TiSrSb2 (#166), (11-20) surface, 6.2 Å thin film
functional: HSEsol
remark: doubtful: this k-mesh is coarse for a metal
work function: 3.61 eV

ordered CdSn0.5Si0.5O3 (#146), Al atom occupying a Sn lattice site (AlSn), on 1 of 4 sublattice sites
functional: DFT-r2SCAN
net spin moment of the cell: 1 μB
largest spin moment on one atom: 0.093 μB

BiLa3O7 (#63), Lu atom occupying a La lattice site (LuLa) (7-fold site), on 1 of 12 sublattice sites
functional: DFT-HSE06
substitution energy: -0.09 eV

PbTe2 (I4/mcm), P substituting for Te, 1 in 16
functional: DFT (LDA)
density of states within about 0.4 eV of the Fermi level: 0.287 states/eV per atom

Zr3Sr2O8 (#12)
functional: HISS
calculated smallest direct gap: 6.599 eV
hole mass (harmonic mean over directions): 2.065 m_e

Ta3ZrC4 (#139), neutral vacancy on the Zr sublattice (VZr), supercell size: 32 atoms
functional: DFT-r2SCAN
mean outward shift of the defect site's first shell of neighbours: -0.001 Å
largest shift of a host atom: 0.111 Å

fergusonite YNbO4 (C2/c), H substituting for O (4-fold site), 1 in 16
functional: PBEsol+DMFT
largest lasting moment of a d shell in the paramagnet: 0.818 μB
largest instantaneous moment of a d shell: 1.553 μB

MgInAl (I4mm), neutral Mg-on-Al antisite, 27-atom cell
functional: rev-vdW-DF2
density of states within about 0.4 eV of the Fermi level: 0.440 states/eV per atom

Na2B2Se7 (P-1), neutral O interstitial, 44-atom cell
functional: DD-r2SCANH
calculated widest gap near the Fermi level: 2.865 eV
calculated gap between filled and empty levels: 2.865 eV

CuPtCo (#107), (100) surface, 6.7 Å thin film
functional: DFT (LDA)
calculated band gap: 0.00 eV

Mo3Ta (#12), (100) surface, 7.9 Å thin film
functional: optB88-vdW
remark: doubtful: it includes the strain energy of another functional's geometry
surface energy: 3.51 J/m2

CuAg4 (#129), (100) surface, 7.1 Å thin film
functional: DFT-HSE06
density of states within about 0.2 eV of the Fermi level: 0.245 states/eV per atom